Simulation summary

Formula, Functional, Remark, Reaction barrier measured from the adsorbed reactant [eV]
dissociation step *CH3C(C)NH → *CH3CNH + *C on the (111) facet of Rh, optB88-vdW//rev-vdW-DF2, the same calculation in rev-vdW-DF2 missed its lab check, 0.81